MgAgZn [P-6m2] was studied in WC, where its N(E) within ~0.2 eV of E_F equals 0.276 states/eV per atom and its average Fermi velocity equals 10.46 10⁵ m/s.